DFT results

Task: estimate the transition-state theory on rev-vdW-DF2//r2SCAN+rVV10 result for the ligand transfer F* + SiCl2(CH3)2 → Cl* + SiFCl(CH3)2, which hands Cl to a top In atom (originally bonded to 6 F) on (011̄2)-oriented InF₃ surface (1.17 nm² supercell) (remark: r2SCAN+rVV10 missed its lab check on barriers).
Answer: log10 of the rate constant of crossing the barrier in s⁻¹ (from the adsorbed state, 150 °C) 10.3, log10 of the rate constant of crossing the barrier in s⁻¹ (from the adsorbed state, 250 °C) 10.7 and log10 of the rate constant of crossing the barrier in s⁻¹ (from the adsorbed state, 350 °C) 11.0

Q: What does r2SCAN+rVV10 give for the Mo adatom defect in free-standing monolayer MoTe₂ (2H phase) (remark: the same atoms are lower as another defect; not checked against measurements)?
A: The binding energy of the free neutral atom to the sheet (positive if bound) is 1.04 eV.

Q: What does r²SCAN give for orthorhombic MgNiGe [Pnma, no. 62] (remark: not checked against measurements)?
A: The ballistic conductance per area (across the (001) plane) is 0.495 ×10¹⁵ S/m², the ballistic conductance per area (across the (100) plane) is 0.410 ×10¹⁵ S/m², the ballistic conductance per area (across the (010) plane) is 0.658 ×10¹⁵ S/m², the ballistic conductance per area (across the (110) plane) is 0.599 ×10¹⁵ S/m², the ballistic conductance per area (across the (101) plane) is 0.473 ×10¹⁵ S/m² and the ballistic conductance per area (across the (011) plane) is 0.639 ×10¹⁵ S/m².

Task: estimate the harmonic transition-state theory on rev-vdW-DF2 result for the reaction Ti(NH)F2* → Ti(HF)NF* on N/Ti-terminated TiN(100) (remark: this method missed its lab check on barriers).
Answer: log10 of the forward rate constant in s⁻¹ (200 °C) -17.0, log10 of the forward rate constant in s⁻¹ (300 °C) -11.7, log10 of the forward rate constant in s⁻¹ (400 °C) -8.0 and log10 of the backward rate constant in s⁻¹ (300 °C) 11.5

Task: estimate the r2SCAN+rVV10 result for the reaction Si-N + NH3 → Si-NH2 + H-N of one molecule with one Si-N bond in Hf₂Si₂O₅N₂ in non-crystalline form (typical-bond average, N = 3) (remark: this method missed its lab check on reaction energies; a learned potential made the glass; the search is unsure in glasses with a metal; at some sites the attacked bond doesn't fully break).
Answer: reaction energy (from the free gas and the empty glass, negative if favourable) 1.20 eV

Q: What does ωB97M-V//ωB97X-D3(BJ) give for the formation of the CO⁺/W(NO)⁻ ion pair in electron collisions with free W(CO)(NO) molecules (remark: not checked against measurements; a ground state's spin is unsure; spin-contaminated)?
A: The thermochemical threshold energy at 0 K is 13.86 eV.

Task: estimate the a collision-limit estimate on r2SCAN-D4//PBE0-D3(BJ) result for the gas-phase reaction SnEt3 → SnEt2 + Et (remark: not checked against measurements).
Answer: log10 of an upper bound on the high-pressure rate constant in s⁻¹ (200 °C) 3.3, log10 of an upper bound on the high-pressure rate constant in s⁻¹ (300 °C) 6.2 and log10 of an upper bound on the high-pressure rate constant in s⁻¹ (400 °C) 8.1

Task: estimate the HSE result for N on O's site in amorphous In-Zn oxide (In:Zn = 1:1) (at an O site originally bonded to Zn at 1.93 Å, In at 2.11 Å, In at 2.13 Å, In at 2.62 Å) (remark: a learned potential made the glass; not checked against measurements, and a related check on crystals missed; the RPA puts such levels lower in energy; one site in one model).
Answer: transition level below conduction band (+1/-1) 0.61 eV

Task: estimate the r2SCAN on r2SCAN+rVV10 geometries result for a surface Si atom (bonded to 3 C, and to O and Ru of the adsorbate; 0.1 Å above the adsorbate-free surface's top heavy atom; one of 2 alike) beside reacted RuO4 (split into ORu (on C and Si) and 3 × OH (with H from the slab, on Si)) on 4H-SiC(0001), with one H on each top Si atom (coverage 1.02 per nm²) (remark: other products may be lower).
Answer: Bader charge of Si (ground state) 2.75 e, Bader charge of Si (with the core hole, counting its charge) 1.79 e and range of the initial-state Si 2p3/2 shifts over the like atoms (highest less lowest) 0.09 eV

Q: What does ωB97M-V//ωB97X-D3(BJ) give for gaseous VO(OH)3 (name: trihydroxooxovanadium)?
A: The change in the cation's energy on relaxing from the neutral's geometry is -0.45 eV and the change in the anion's energy on relaxing from the neutral's geometry is -0.95 eV.

Q: What does PBE0-D3(BJ)//ωB97X-D3(BJ) give for the reactant complex of the gas-phase oxygen transfer RhCl(CO)2 + N2O → RhOCl(CO)2 + N2 (spin-zero state) (remark: not checked against measurements)?
A: The enthalpy at 298 K relative to the separated reactants is -61.4 kJ/mol.

Task: estimate the r²SCAN result for Si (Fd-3m) with N on 1.56% of the Si sites (7.7×10²⁰ cm⁻³) (periodic array of neutral dopants, at the undoped r2SCAN lattice, site symmetry 3m, no spin-orbit coupling) (remark: not checked against measurements; another form is close in energy, and other methods may prefer it).
Answer: shift of the valence band edge on doping (aligned at the host's cores) -0.032 eV, spectral weight kept by the valence band edge 89 %, share of the valence band edge on N 2.0 %, spin splitting of the valence band edge (minority minus majority) -0.013 eV, shift of the conduction band edge on doping (aligned at the host's cores) -0.052 eV and spectral weight kept by the conduction band edge 51 %